First-principles data

compound & space group & system & theory & remark & result \\
\hline
tetragonal Ce1 Ge1 O8 Zr2 & I-42m, No. 121 & - & HSE & - & calculated VBM–CBM gap 3.49 eV \\
trigonal Ba1 Mg1 O12 Sn2 Te2 & P312, No. 149 & - & r²SCAN & - & magnetic moment per atom 0.00 μ_B/atom \\
tetragonal Cs1 I1 La2 Te4 Zn1 & I4/mcm, No. 140 & temperature: 900, bands: hse06, doping: 19 & r²SCAN's bands fitted to HSE06's (with spin-orbit coupling) & - & band gap E_g used in the calculation (HSE06 including spin–orbit interaction, overlap counted as negative) 1.23 eV \\
KNb3O8 & Cmcm & - & r²SCAN+rVV10 & - & magnetic moment per atom 0.00 μ_B/atom \\
Zn2PdAuO4 & P2/m & - & HSE & - & calculated smallest direct band-gap energy E_g,dir 2.00 eV; calculated density 8.03 g/cm³; formation energy with respect to competing phases 93 meV/atom \\
orthorhombic lithium titanium sulfide Li₂TiS₃ & Fddd, No. 70 & - & r²SCAN & - & shear modulus G 38 GPa; E-modulus 93 GPa \\
γ-MoC & P-6m2 & wavelength: 1240, thickness: 10 & r²SCAN, for the best-conducting or the mean polarisation & above a zero of ε1 at 0.84 eV that is too damped to count & lowest plasmon excitation energy (polarization-averaged or polarized along the best-conducting direction) 14.92 eV \\
La2Ti2O5S2 & I4/mmm & gap: HSE06, wavelength: 589, thickness: 500 & an independent-particle absorption spectrum (r²SCAN, shifted to HSE06's gap) & - & calculated absorption onset relative to the band gap 0.72 eV; 589 nm refractive index 2.53; double refraction for 589 nm light 0.000 \\